r²SCAN predicts that a neutral V vacancy in UV2 (space group Fd-3m) (24-atom cell) (remark: doubtful: the average over energy may be far from the value at the Fermi level itself, and can even change the other way) has a density of states within about 0.4 eV of the Fermi level of 1.715 states/eV per atom. HSE12s gives a (010) film of ZrRuIn (about 12 Å thick ({001} on the underlying tetragonal axes), with Zn for the outermost In) a calculated band gap of 0.00 eV. rev-vdW-DF2 gives Sn<sub>3</sub>GeS<sub>4</sub>Se<sub>2</sub>Te<sub>2</sub> (space group Cm) (remark: doubtful: the cell and its end members may not have kept one structure) an energy of mixing from Ge2S2SeTe and Sn2S2SeTe in the Pm structure of 3.672 meV/atom. r2SCAN+D3(BJ)+SOC predicts that a neutral Ru vacancy (V<sub>Ru</sub>) (next to 8 Al) in Al<sub>2</sub>Ru<sub>3</sub>Ti (space group P4/mmm) (supercell size: 24 atoms, reference: pure elements) has a formation energy of 1.84 eV. r²SCAN gives W<sub>3</sub>Ti (110) (space group Fm-3m) (film 8.9 angstroms in thickness) a work function of 4.79 eV. r²SCAN predicts that Ni<sub>4</sub>Co<sub>3</sub>Mo (100) (space group I4/mmm) (film 3.5 angstroms in thickness) has a magnetic moment of 0.93 μB per atom. PBEsol gives Na2ThAg2Se4 (space group C2/m) a lowest optical phonon at the zone centre (negative if imaginary) of 51.42 cm⁻¹. PBEsol predicts that the (100) surface of Mg2AgGaSe4 (space group I-42m) (6.0 Å film) has an ionization energy of 5.75 eV.